First-principles data

crystal & symmetry & case & experimental value & theory & remark & result \\
\hline
γ-LiFeO2 & - & - & - & r2SCAN & - & cell volume per atom 9 Å3/atom \\
kagome FeSn & P6/mmm & - & - & Meep, on r²SCAN & - & extinction ratio of the wire grid at 248 nm 35.8 dB; TM transmittance of the wire-grid polarizer at 248 nm 44 % \\
KAgSe & P4/nmm, No. 129 & - & - & AMSET without the carriers' screening of phonons (r²SCAN's bands fitted to HSE06's, with spin-orbit coupling) & - & μh (AMSET, 600 K) 3 cm² V⁻¹ s⁻¹; peak thermoelectric power factor (PF) for holes calculated with AMSET at 600 K 5.7 μW/(cm K²); Seebeck coefficient calculated with AMSET at 600 K and a hole concentration of 10¹⁹ cm⁻³ 443 μV/K; peak p-type ZT at 600 K with an assumed lattice thermal conductivity 0.23; AMSET hole mobility along the second-best axis at 600 K 5 cm² V⁻¹ s⁻¹; polar optical phonon scattering rate of holes in the pure crystal at 600 K 494.5 per ps \\
Cr3C2 & Pnma & - & density 6.7 g/cm³ (orthorhombic, X-ray density), cohesive energy 5.59 eV per atom (from measured formation heat and elemental cohesive energies) & r2SCAN & - & D_calc 6.71 g/cc; E_compound − E_competing phases -4 meV atom⁻¹; E_coh 5.14 eV/atom; D(EF) 0.47 per eV per atom \\
BiScO4 & P2/c & temperature: 300, mass of: Bi, mass: 50.9 & - & Boltzmann equation in r²SCAN, with Bi's mass set to 50.9 & - & off-diagonal share of the phonon thermal conductivity at 300 K from r2SCAN Boltzmann transport with one atomic species assigned a different mass 3.09 %; relative weight of four-phonon processes in the scattering of heat-conducting phonons at 300 K after changing the mass of one atomic species (r2SCAN Boltzmann transport) 3.2 %; phonon mean free path at 50% cumulative lattice thermal conductivity at 300 K (BTE, r2SCAN, one element's mass changed) 39.4 nm; κph,a (300 K, r2SCAN BTE, modified mass for one atomic species) 14.13 W/(m K); κl,b (300 K, BTE, r2SCAN, mass substitution on one element) 13.39 W/(m K); phonon thermal conductivity in the c direction at 300 K from the BTE with r2SCAN force constants and one element assigned a different mass 15.16 W/(m K) \\
PrRuSn & Pnma, No. 62 & - & - & r2SCAN & 4f moments left out & net spin moment 0.0 μB per atom \\
CuCd2GaTe4 & I-42m, No. 121 & - & - & AMSET without the carriers' screening of phonons (r²SCAN's bands fitted to HSE06's, with spin-orbit coupling) & - & thermoelectric power from AMSET for 10¹⁹ electrons/cm³ at 900 K -244 μV/K; inverse electron lifetime due to polar phonons in the impurity-free crystal at 900 K 68.3 per ps; relative contribution of polar optical phonons to electron scattering in the pure crystal at 900 K 88 % \\
ZrTi2 & P6/mmm, No. 191 & - & - & r2SCAN & - & largest site-resolved magnetic moment 0.78 Bohr magnetons; Js 0.00 T; spin polarization ratio at the Fermi energy (absolute value) 0.00 %; E(lowest non-FM order) − E(FM) -17 meV per magnetic atom \\
HfRuGe & P-62m & - & - & r2SCAN & - & ΔHf -0.8 eV/atom \\
MgCoF6 & R-3, No. 148 & - & - & r2SCAN & - & shear modulus μ 33 GPa; E-modulus 69 GPa \\
ZnBeO2 & I-42d, No. 122 & - & - & r²SCANh & - & clamped-ion dielectric permittivity ε(∞) 3.43; lowest zone-centre optical mode frequency 178 cm-1; highest zone-centre phonon wavenumber with the longitudinal-optical (LO) correction 917 cm-1 \\
Ba3AlSbO7 & I4mm, No. 107 & - & - & HSE06 & - & cell volume per atom 15 Å3/atom \\
Sc4Pt3Ga & R-3m, No. 166 & - & - & r2SCAN & - & shear modulus μ 41 GPa; E-modulus 111 GPa \\
Sc6Sn2O & Fm-3m, No. 225 & - & - & r2SCAN & - & net spin moment 0.5 μB per atom \\
Sc2GaS & Cmcm, No. 63 & (010) facet & - & r²SCAN+rVV10 & - & work function φ 3.2 eV \\
BaOsSi & P4/nmm, No. 129 & wavelength: 633, thickness: 10 & - & PBEsol & - & CIELAB yellow-blue coordinate b* -8; chroma in the L*a*b* color space 8; flat-surface solar absorptance 56 %; T_vis (daylight, 10 nm thick film) 41 %; photon-energy span of the hyperbolic band 0.00 eV; polarization-dependent reflectance difference (633 nm) 3 points \\